Calculated properties

* Ba$_{2}$Sr$_{2}$SO$_{3}$ [I4/mmm]: SG4 volume 22.2 A^3/atom
* Si3C [P-6m2], O substituting for C, 1 in 8: BEEF-vdW substitutional energy -1.75 eV
* Cd3Zn3S2Te2Se2 [Pm]: DFT-r2SCAN average distance between Se and its 4 nearest neighbours 2.587 Å, average distance between Te and its 4 nearest neighbours 2.712 Å
* Pd$_{7}$SnP$_{2}$Te$_{2}$ [I4/mmm], Cl$_{Te}$ center, 1 out of 4: r²SCAN+SOC (remark: doubtful: the average over energy may be far from the value at the Fermi level itself, and can even change the other way) density of states within about 0.4 eV of the Fermi energy 0.384 states/eV per atom
* Ta3WMn2, (101) film, about 12 Å thick ({310} on the underlying cubic axes), with Fe for the outermost Mn: DFT-HSE06 (remark: doubtful: the result may owe much to the strain of another method's geometry) E$_{vac}$ − E$_{F}$ 4.29 eV
* In$_{6}$GaP$_{4}$As$_{3}$ [P1]: DFT-r2SCAN unit cell dimension a 4.183 Å, b lattice parameter 5.928 Å, lattice parameter c 15.13 Å
* Ca-Mg-Ag compound Ca$_{2}$MgAg$_{3}$ [P$\bar{3}$m1], Hf$_{Ca}$ center (site 2 of 3), 1 out of 12: DFT-r2SCAN unit cell dimension a 5.034 Å, lattice parameter c 12.28 Å, average distance from the impurity site to the 8 nearest atoms 2.856 Å, ΔV$_{atom}$/V$_{atom}$ -1.462 %
* La-Pt-Sn compound La$_{2}$Pt$_{3}$Sn [P6$_{3}$/mmc], In$_{Sn}$ center, 1 out of 6: DFT-HSE06 (remark: doubtful: it includes the strain energy of another functional's geometry) substitutional energy 0.54 eV
* Y-Au-Bi compound YAuBi$_{2}$ [P4/nmm]: DFT-PBEsol calculated band gap E$_{g}$ 0.00 eV
* Sr2Pt3Ga4Sn [P-4m2], K substituting for Sr, 1 in 8: DFT-r2SCAN density of states within about 0.4 eV of the Fermi energy 0.437 states/eV per atom
* InGa$_{5}$Sb$_{6}$ (indium gallium antimonide) [P2], Ti$_{Ga}$ center (site 2 of 3), 1 out of 10: DFT-PBEsol substitutional energy 1.11 eV
* NbW5Mo4 [P4/mmm], (101) surface, 12.4 Å film: DFT-r2SCAN density of states within about 0.2 eV of the Fermi energy 0.719 states/eV per atom